{"formula": "Rh", "sg": "Fm-3m, no. 225", "case": "large single-layer 2D island on the (111) terrace, unreconstructed, Wulff construction at 0 K from the close-packed A (square microfacet) and B (triangular microfacet) steps and the open step along [11-2]", "xc": "LDA on rescaled PBEsol geometries", "remark": "the same calculation in r2SCAN+rVV10 missed its lab check", "open [11-2] step share of the island perimeter [%]": 0.0}